With r²SCAN+rVV10, we obtain for TaMn3S8 (R-3m) (remark: doubtful: the cell and its end members may not have kept one structure) a ΔH_mix relative to MnS₂ (R3̄m) and TaS₂ (R3̄m) of 21.00 meV atom⁻¹.